DFT results

| crystal | space group | system | theory | remark | result | measured |
|---|---|---|---|---|---|---|
| Fe5Co2 | C2/m | - | PBEsol+DMFT | - | calculated band gap 0.0 eV | - |
| TiTaFePt | F4̄3m | - | MACE-MPA-0 (machine-learned potential) | - | lowest zone-centre optic mode frequency (negative when imaginary) 71.09 cm-1 | - |
| high quartz (SiO₂) | - | +2.4% strain along [0001], no Poisson relaxation | G0W0+BSE | - | exciton binding energy (lowest direct state) 1.156 eV; RI at 589 nm (incl. excitons) 1.522 | unstrained SiO2 (high-temperature quartz, P6222): refractive index = 1.535 (at 589 nm, mean index); unstrained SiO2 (α-quartz, P3121): exciton binding energy = 0.6 eV (single crystal, approximate, absorption edge minus first exciton peak) |
| Zn₇S₅SeTe | R3m | +1.5% uniaxial strain parallel to [0001] | Stillinger-Weber (force field) | - | strain-induced change in total energy 1.378 meV per atom; uniaxial stress σ (positive in tension) 1.338 GPa | - |
| Sr₂TaNbN₂O₄ | P4cc | at 7.5 GPa | PBEsol | - | average volume per atom 12 Å3/atom | - |
| Cu₇Al | Fm3̄m | - | r²SCAN+SOC | - | average volume per atom 12 Å3/atom | - |
| Al2B3N3Sb2 | R3m | - | rev-vdW-DF2 | - | electronic density of states near the Fermi level (within about 0.2 eV) 0.218 states/eV per atom | - |
| MgAuSn₂ | Cmcm | - | LDA | - | calculated band gap 0.0 eV | - |
| CaBi₂SnO₆ | R3 | - | DD-r²SCANH | - | calculated direct band gap 4.777 eV | - |
| Ba₂Ag₂Zn₄GaPb | C2 | -2.4% uniaxial strain parallel to [010] | SOGGA | - | electronic density of states near the Fermi level (within about 0.2 eV) 0.450 states/eV per atom; strain-induced change in total energy 1.864 meV per atom; uniaxial stress σ (positive in tension) -1.179 GPa | - |
| Na₂H₄InO₄Br | P4/nmm | cell parameters taken from Na₂H₄InO₄Cl | GAM | - | me* 0.42 m0 | - |
| TaCuGa₂ | P4/mmm | - | HSE06 | - | formation energy per atom -0.2 eV atom⁻¹ | - |
| ZnSnO₃ | Amm2 | - | LDA | - | me* 0.22 m0 | - |
| SrAl₂O₄ | P2₁/m | - | rigid-ion Morse (force field) | - | lowest zone-centre optic mode frequency (negative when imaginary) 122.1 cm-1 | - |
| Nb₅CN₄ | R3̄m | at 20 GPa | HSE06 | - | electronic density of states near the Fermi level (within about 0.2 eV) 0.369 states/eV per atom | - |
| YMnCuSb₂ | I4̄m2 | - | vdW-DF | not the ground state | electronic density of states near the Fermi level (within about 0.2 eV) 0.727 states/eV per atom; spin polarization ratio near the Fermi energy -49.68 %; maximum site-projected spin moment 3.470 μ_B | - |
| In₃CdBi | P2₁/m | - | SevenNet-l3i5 (machine-learned potential) | doubtful: it relaxed to a cell whose proportions differ from the given one's by over 8% | bulk elastic modulus 31 GPa | - |
| Pb3S4 | Pbam | - | HSE06 | - | calculated direct band gap 0.490 eV; median photon energy of the optical transitions 4.152 eV | - |
| AuIn₂ | Pnma | -1.6% biaxial strain parallel to (100) | r2SCAN | - | strain-induced change in total energy 3.420 meV per atom; half-trace of the in-plane stress tensor (compression negative) -1.466 GPa | - |
| SrGe2Te3 | P-3m1 | - | r2SCAN | - | elastic constant C13 31.77 GPa; elastic constant C33 80.03 GPa; elastic constant C44 45.58 GPa; VRH Poisson's ratio 0.211; longitudinal wave speed cL in a polycrystal 3.955 km/s; transverse elastic wave velocity in the polycrystal 2.393 km/s | - |
| Ti₂Ta₂AgCu₅ | P4mm | - | PBEsol | - | net magnetic moment μ 0.0 μB/atom | - |
| Sr₂WTiO₆ | C2/m | - | HSE06 | - | calculated band gap 0.0 eV | - |
| Rh₂Cu₄Al₉ | P3̄m1 | - | PBEsol | - | formation energy per atom -0.5 eV atom⁻¹ | - |
| W₂VSe₆ | Cm | - | optB88-vdW | - | electronic density of states near the Fermi level (within about 0.2 eV) 0.450 states/eV per atom | - |